[r2SCAN+rVV10 with HSE06 band edges] anorpiment (As2S3) (P-1, no. 2), H_i defect: transition level above valence band (+1/0) = 1.39 eV, transition level below conduction band (+1/0) = 1.25 eV, transition level above valence band (0/-1) = 1.61 eV, transition level below conduction band (0/-1) = 1.03 eV
[HSE] ordered ZnSe0.8S0.2 (R3m, no. 160), N_S defect: transition level above valence band (+1/0) = 0.03 eV, transition level below conduction band (+1/0) = 2.43 eV, transition level above valence band (0/-1) = 0.11 eV, transition level below conduction band (0/-1) = 2.34 eV